| Compound | Symmetry | Method | Remark | ΔH_f [eV atom⁻¹] |
|---|---|---|---|---|
| MgZnIn4O8 | F-43m | BLYP | - | -1.76 |
| Rb2Bi3 | Fmmm | PET-OMat-S (machine-learned potential) | - | -0.27 |
| GeSb2Se2Te2 | I-4m2 | GGA-PBE | - | -0.06 |
| Mo2Fe2N | P4/mmm | DFT-LDA | doubtful: it includes the strain energy of another functional's geometry | -0.17 |
| Fe7Co | Cmmm | MACE-MPA-0 (machine-learned potential) | - | -0.01 |
| Ag2CuAl | P3m1 | RPBE | - | -0.03 |
| Si5C4Ge | R3m | PET-OMat-S (machine-learned potential) | doubtful: it includes the strain energy of another functional's geometry | -0.02 |
| Ga6AlP2As5 | Cm | GGA-PBE | - | -0.38 |